{"compound": "Si3B4", "space_group": "P-1", "method": "DFT-r2SCAN", "volume [Å³/atom]": 12.9}
{"compound": "CuInSnGeAs4", "space_group": "I-4", "method": "DFT-r2SCAN", "volume [Å³/atom]": 24.9}
{"compound": "NiBF6", "space_group": "P-1", "method": "r²SCAN+U", "volume [Å³/atom]": 12.2}
{"compound": "Cu2ZnO2", "space_group": "P21", "method": "DFT-r2SCAN", "volume [Å³/atom]": 12.1}
{"compound": "Mg3Be13N11", "space_group": "P63/mmc", "method": "DFT-PBEsol", "volume [Å³/atom]": 7.3}
{"compound": "Cu2SiO3", "space_group": "I4/mmm", "method": "DFT-r2SCAN", "volume [Å³/atom]": 16.0}
{"compound": "TiRuO4", "space_group": "P-421m", "method": "r²SCAN+U", "volume [Å³/atom]": 10.6}
{"compound": "In2TeSe4", "space_group": "I4/m", "method": "r²SCAN+rVV10", "volume [Å³/atom]": 28.5}